Computed values

At the DFT (LDA) level, copper replacing cadmium (Cu_{Cd}) (site 3 of 6) in ZnCd6STe6 (space group P1, triclinic) (1 in 12) (remark: doubtful: it includes the strain energy of another functional's geometry) shows a substitution energy of 1.05 eV. According to MACE-MPA-0 (machine-learned potential), a neutral antimony-on-gallium antisite defect (Sb_{Ga}) (site 2 of 6) in AlGa6AsSb6 (space group R3m, rhombohedral) (42-atom cell, from the pure elements) has a defect formation enthalpy ΔH_f of 1.10 eV.